Computed values

Calculations on Mn3Cr(PO4)4 [P1] (temperature: 300) with Boltzmann equation in r²SCAN+U yield a r2SCAN+U BTE mode-averaged phonon linewidth normalized by frequency at room temperature of 1.72 % and an off-diagonal share of the phonon thermal conductivity at room temperature in an r2SCAN+U BTE calculation of 6.68 %. With Boltzmann equation in r²SCAN+U, we obtain for the aluminum vanadium oxide Al2VO5 [C2/c] (temperature: 300) a r2SCAN+U BTE mode-averaged phonon linewidth normalized by frequency at room temperature of 1.28 % and an off-diagonal share of the phonon thermal conductivity at room temperature in an r2SCAN+U BTE calculation of 4.47 %. With Boltzmann equation in r²SCAN+U, we obtain for CuMnVO4 [Cmcm] a r2SCAN+U BTE mode-averaged phonon linewidth normalized by frequency at room temperature of 14.1 %. With Boltzmann equation in r²SCAN+U, we obtain for the lanthanum molybdenum oxide LaMoO3 [Pnma] (temperature: 300) a r2SCAN+U BTE mode-averaged phonon linewidth normalized by frequency at room temperature of 2.20 % and an off-diagonal share of the phonon thermal conductivity at room temperature in an r2SCAN+U BTE calculation of 7.16 %. Calculations on MgFeCrO4 [P4122] (temperature: 300) with Boltzmann equation in r²SCAN+U yield a r2SCAN+U BTE mode-averaged phonon linewidth normalized by frequency at room temperature of 0.55 % and an off-diagonal share of the phonon thermal conductivity at room temperature in an r2SCAN+U BTE calculation of 1.65 %. Calculations on the strontium manganese oxide Sr12Mn6O23 [P-1] with Boltzmann equation in r²SCAN+U yield a r2SCAN+U BTE mode-averaged phonon linewidth normalized by frequency at room temperature of 2.01 %. With Boltzmann equation in r²SCAN+U, we obtain for Li5VSi2O8 [P21] (temperature: 300) a r2SCAN+U BTE mode-averaged phonon linewidth normalized by frequency at room temperature of 2.01 % and an off-diagonal share of the phonon thermal conductivity at room temperature in an r2SCAN+U BTE calculation of 10.41 %. Calculations on the manganese zirconium oxide MnZrO3 [R-3] (temperature: 300) with Boltzmann equation in r²SCAN+U yield a r2SCAN+U BTE mode-averaged phonon linewidth normalized by frequency at room temperature of 2.71 % and an off-diagonal share of the phonon thermal conductivity at room temperature in an r2SCAN+U BTE calculation of 6.14 %. Calculations on francisite-type YCu3O2(SeO3)2Cl with Boltzmann equation in r²SCAN+U yield a r2SCAN+U BTE mode-averaged phonon linewidth normalized by frequency at room temperature of 9.46 %. With Boltzmann equation in r²SCAN+U, we obtain for NiGeTeO6 [P42nm] (temperature: 300) a r2SCAN+U BTE mode-averaged phonon linewidth normalized by frequency at room temperature of 0.84 % and an off-diagonal share of the phonon thermal conductivity at room temperature in an r2SCAN+U BTE calculation of 1.32 %. Calculations on the copper magnesium iron oxide Cu3MgFe2O8 [C2/m] (temperature: 300, grain: 20) with Boltzmann equation in r²SCAN+U yield a r2SCAN+U BTE mode-averaged phonon linewidth normalized by frequency at room temperature of 1.12 % and an off-diagonal share of the phonon thermal conductivity at room temperature in an r2SCAN+U BTE calculation of 2.30 %. With Boltzmann equation in r²SCAN+U, we obtain for K2Cu3Ge4SiO14 [P-1] (temperature: 300, grain: 20) a r2SCAN+U BTE mode-averaged phonon linewidth normalized by frequency at room temperature of 3.41 % and an off-diagonal share of the phonon thermal conductivity at room temperature in an r2SCAN+U BTE calculation of 21.56 %.